Task: estimate the GGA-PBEsol result for orthorhombic Pb₂CSn in Ama2, orthorhombic (+0.5% isotropic strain within the (001) plane).
Answer: mean density of states in a window of roughly ±0.2 eV centred on E_F 0.343 states/eV per atom, E_strained − E_unstrained 0.268 meV per atom and mean in-plane stress σ_∥ (positive = tensile) 0.527 GPa

Task: estimate the PET-OMat-S (machine-learned potential) result for hexagonal Fe₂Co₇ in P-62m, hexagonal.
Answer: elastic constant C44 27.13 GPa, Poisson's ratio (Voigt–Reuss–Hill average) 0.308, isotropic aggregate V_P 4.853 km s⁻¹, v_t (polycrystal) 2.558 km s⁻¹ and Debye temperature (elastic) 382.4 K

Task: estimate the MACE-MPA-0 (machine-learned potential) result for tetragonal Ba₂Al₂O₅ in P4/mmm, tetragonal (pressure: 10 GPa).
Answer: volume 12.9 Å³/atom

Task: estimate the HISS result for trigonal HfZrCo₄ in P-3m1, trigonal (remark: doubtful: the cell isn't fully relaxed).
Answer: volume 14.8 Å³/atom

Task: estimate the HSE result for Sc3InGaN5 in Imm2 (-1.5% biaxial strain in the (001) plane).
Answer: volume 11.0 Å³/atom

Task: estimate the rev-vdW-DF2 result for trigonal HfSnPtS₆ in P3m1, trigonal.
Answer: harmonic average of the effective mass of holes over crystal directions 1.212 m_0

Q: What does GGA-PBEsol give for layered perovskite La₂Ti₂O₇ in P2₁, monoclinic?
A: The E_f is -3.43 eV per atom.

Q: What does HSE12s give for orthorhombic VTe in Cmcm, orthorhombic (-1% isotropic strain within the (001) plane)?
A: The largest local spin magnetic moment μ_spin is 2.541 Bohr magnetons.

Q: What does GGA-PBEsol give for tetragonal Cs₃TaSe₄ in I-42m, tetragonal?
A: The volume is 49.1 Å³/atom.

Task: estimate the r2SCAN+SOC result for tetragonal Ru₄AgGa₅ in P4/mmm, tetragonal.
Answer: volume 14.1 Å³/atom

Q: What does PBEsol0 give for InGaMgO4 in R3m?
A: The calculated direct band gap is 4.470 eV.

Task: estimate the rVV10 result for tetragonal Ag₄InSn₂Sb in I4/mmm, tetragonal.
Answer: E_f 0.14 eV per atom